Calculated properties

compound, symmetry, case, functional, remark, energy difference E − E_FM (reference initialized as FM) [meV per V atom]
F5SnV, Immm, spins alternating (110) planes, r2SCAN, "doubtful: the cells may be in different spin or electronic states, so their differences needn't come from the stated change", -43.08
Pt3Se4Te4V, P3m1, no spin, LDA, doubtful: it includes the strain energy of another functional's geometry, 102.8